[r2SCAN+rVV10] α-cristobalite SiO₂(101) with a single-silanol density of 4.9 nm⁻², band of the O-H stretch of weakly hydrogen-bonded OH bonded to Si (the lower in wavenumber of 2 such; one mode per cell) at the reacting site before the step O-H* + Ir(MeCp)(chd) → O-Ir(chd)* + MeCpH (chd = 1,3-cyclohexadiene), 1.6 nm² per periodic cell (remark: such values missed their lab check in r2SCAN+rVV10): harmonic frequency = 3697 1/cm, harmonic band position after H → D exchange = 2693 1/cm
[PBEsol] Ag impurity at the coincidence interface of (111)-oriented Cu and (110)-oriented Mo, area per solute 1.11 nm², surface cell ratio 10:8, relative rotation 5.3°, residual Mo strain 0.3% / -1.7% (remark: the same calculation in r2SCAN missed its lab check; an idealized interface, with no sites tried inside the Mo; the conductor would break within itself first): solute-induced change in the work of separation per solute atom in the Rice-Wang model, solute on the Cu side after fracture (negative = embrittling) = -0.46 eV
[r2SCAN+rVV10 on rescaled rev-vdW-DF2 geometries] Ag substituting for one Ti atom 2.2 Å below the (100) surface of TiN (remark: the same calculation in rev-vdW-DF2 missed its lab check on pure metals; run without spin, though it may be magnetic): E_f(Ag_Ti) with respect to solid Ag and Ti = 6.45 eV, ΔE_seg (this site minus the equivalent site at 4.2 Å depth) = -0.35 eV
[HSE06] beta-Ga2O3 [C2/m], Se on O's site, charge +3, spin 1/2, on the O site with 3 Ga at a mean 1.91 Å, about C1 symmetry, nucleus: O with 1 Se at 1.78 Å and 2 Ga at 1.96 to 2.21 Å, 1.78 Å from the atom with the most spin (remark: this charge is never the stable one): a_iso(¹⁷O) = -10.7 MHz, axial component of the ¹⁷O hyperfine tensor, (A∥ − A_iso)/2 = -15.1 MHz, quadrupolar coupling constant χ of oxygen-17 = -9.80 MHz, asymmetry of the EFG tensor = 0.42, spin density integrated over the atom's Voronoi cell = 0.074 electrons, PAW-sphere s spin population of the atom = 0.002 electrons
[HSE06 on r2SCAN geometries] amorphous In-Ga-Zn oxide (In:Ga:Zn = 1:4:1), O atom (bonded to 2 Ga and 1 Zn; 2.50 Å from the defect) at an O vacancy holding one H (charge -1; as H on metal; the missing O was bonded to 2 Ga and 1 Zn; nearest metals Ga at 1.5 Å, Ga at 1.5 Å, Zn at 2.1 Å, Zn at 3.5 Å and Zn at 3.6 Å) (remark: such values missed their lab check; a learned potential made the glass; metals trap two of the electrons, and in HSE06 such forms are almost never as stable as charge +1): nuclear quadrupole coupling constant C_Q of ¹⁷O = 5.78 MHz
[r2SCAN+rVV10] clean strained Si(001)-(2×1), ε∥ = −3.0%, neutral Bi atom on Si's site, in-plane supercell area 2.22 nm² (remark: this method missed its lab check; may include the trapping of the dopant's carrier): segregation energy from layer 9 to the surface layer, negative if favorable = -2.51 eV, E(layer 2) − E(layer 9) = -0.78 eV, layer-9-to-layer-3 segregation energy, inter-row position, negative values favour segregation = -0.47 eV, segregation energy from the ninth to the third atomic layer (under a dimer row), negative if favourable = -0.36 eV, ΔE(9→4) between dimer rows, negative when favorable = -0.42 eV, E(layer 4, under a dimer row) − E(layer 9) = -0.25 eV
[r2SCAN+rVV10] H:Si(100)-2×1 with both atoms of every dimer singly terminated, reaction Si-H* + BCl3 → Si-Cl* + BHCl2 (ligand's swap with surface hydrogen), A_cell = 1.18 nm² (remark: not checked against measurements): E(pre-reaction complex) − E(surface) − E(gas-phase reactant) = -0.27 eV, ΔE_rxn (separated reactants → separated products) = -0.22 eV, energy change on going from infinitely separated reactants to surface-bound products, before any desorb = -0.31 eV, desorption energy E_des of the gaseous product = 0.10 eV
[r2SCAN] hcp-Ru STGB (202̄1)[12̄10] with Zr solute, solute swapped for a Ru atom 3.5 Å from the plane of the boundary, one per 0.72 nm² of boundary area (remark: this method missed its lab check): E_seg relative to a substitutional site in bulk Ru (negative if bound) = 0.04 eV